DFT-PBEsol run on bare Si(001) slab with the (2×1) reconstruction, band of the Si-Si stretch of SiH bonded to two Cl and Si (mixed with the motion of the slab's own bonds; symmetric Si-Cl stretch of Cl bonded to Si; one mode per cell) at the reacting site after the step SiH2Cl2(g) → SiHCl2* + H* (at the two atoms of one dimer (bare Si and bare Si)), simulation cell of 2.4 nm² (remark: not checked against measurements; the product may have lower forms) finished: IR band intensity per simulation cell (electric field along the surface normal) = 4.9 km/mol
r2SCAN+rVV10 run on α-cristobalite SiO₂(101) slab bearing 4.9 single silanols (≡Si-OH) per square nanometer of surface, band of the rock of CH3 bonded to C (the 2nd highest in wavenumber of 3 such; 2 modes per cell) at the reacting site after the step O-H* + Hf(NEtMe)4 → O-Hf(NEtMe)3* + HNEtMe, simulation cell of 1.6 nm² (remark: not checked against measurements; the product may have lower forms) finished: IR band intensity per simulation cell (electric field along the surface normal) = 4.9 km/mol